[HSE06] ZrTiPd (space group P4/nmm), +1.6% biaxial (001) strain at constant perpendicular cell length: min. optical phonon freq. at Γ (imag. as negative) = 75.33 cm^-1
[PBEsol] SrHg₂As₂ (space group R3̄m) (remark: doubtful: the cell is unstable against strain in DFT): C11 = 101.4 GPa, C12 = 34.64 GPa, C13 = -0.28 GPa, C33 = 16.98 GPa, C44 = -19.94 GPa
[PET-OMat-S+D3(BJ) (machine-learned potential)] Sn₃PtS₄Se₂Te₂ (space group P1) (remark: without LO-TO splitting): top zone-centre optical mode = 285 cm^-1
[LDA] MgY2Ag (space group P4/mmm): formation energy from the elements = -0.23 eV atom⁻¹
[PET-OMat-S (machine-learned potential)] Y₃Fe₂Mg (space group P4/mmm): min. optical phonon freq. at Γ (imag. as negative) = 60.62 cm^-1
[r2SCAN+SOC] RbK3Na2P2 (space group P3m1): formation energy from the elements = -0.39 eV atom⁻¹
[vdW-DF3-opt1] In₂NP (space group P3m1): calculated band-gap energy = 0.00 eV
[r2SCAN] SrYAl₄ (space group F4̄3m), +0.5% (110) biaxial strain: crystal density = 3.613 g cm⁻³, mean nearest-neighbour distance = 2.997 angstrom, distance from aluminum to the closest atom in its first coordination shell = 2.822 angstrom, longest Al–neighbour distance in the first coordination sphere = 2.871 angstrom, lattice strain perpendicular to the (110) planes = -0.270 %
[LDA] RuPt₂ (space group Cmcm): average DOS within approximately ±0.4 eV of the Fermi level = 1.465 states/eV per atom
[HSE06] Sc₃Pd₂Mg (space group P4/mmm), using the Sc₃Pd₂Zn cell parameters: calculated band-gap energy = 0.00 eV
[SOGGA] LuSeF (space group P4/nmm) (remark: doubtful: it includes the strain energy of another functional's geometry): formation energy from the elements = -2.74 eV atom⁻¹
[HSE06] open-framework silicon (Si24), shear strain of +1.12% between the [010] and [001] directions: mean nearest-neighbour distance = 2.340 angstrom, distance from silicon to the closest atom in its first coordination shell = 2.334 angstrom, longest Si–neighbour distance in the first coordination sphere = 2.380 angstrom
[r2SCAN] Sc₂AsSe (space group P4/mmm): average DOS within approximately ±0.2 eV of the Fermi level = 0.396 states/eV per atom, mean Fermi velocity ⟨vF⟩ = 6.258 10⁵ m/s, GH = 60.39 GPa, Hill Young's modulus EH = 148.4 GPa, C11 = 165.8 GPa, C12 = 77.00 GPa
[r2SCAN] Ga₂Al₂As₃Sb (space group Cmm2), under uniaxial strain of +1% in the [010] direction: mean atomic volume = 24.5 Å³ per atom
[PBEsol] Hg₂OS (space group Cm): formation energy from the elements = -0.20 eV atom⁻¹
[PBEsol] TiZn₂Si (space group P4/mmm), -2% (001) biaxial strain (remark: without LO-TO splitting): top zone-centre optical mode = 374 cm^-1